First-principles data

| formula | space group | theory | colour CIELAB (L*) | colour CIELAB (a*) | colour CIELAB (b*) | colour CIELAB (C*) |
|---|---|---|---|---|---|---|
| Ti5VMn4 | P4/mmm | DFT-r2SCAN | 73 | 2 | 1 | 2 |
| Y3InO | I4/mmm | DFT-r2SCAN | 75 | 4 | 9 | 10 |
| Mg<sub>2</sub>GaSn | P4/mmm | DFT-r2SCAN | 89 | -5 | -1 | 5 |
| Y<sub>2</sub>Au<sub>3</sub>Al<sub>4</sub>Si | P-4m2 | DFT-r2SCAN | 77 | -2 | 0.00 | 2 |
| Ca<sub>2</sub>FeAuN | P4/mmm | DFT-r2SCAN | 76 | -7 | 3 | 8 |
| SnRuSe | P21/c | DFT-r2SCAN | 72 | -1 | -2 | 2 |
| MgFe<sub>2</sub>Rh<sub>3</sub> | P4/mmm | DFT-r2SCAN | 82 | -2 | 1 | 3 |
| Sr<sub>2</sub>MgCu<sub>4</sub>Ga<sub>3</sub> | P-4m2 | DFT-r2SCAN | 87 | -4 | 10 | 11 |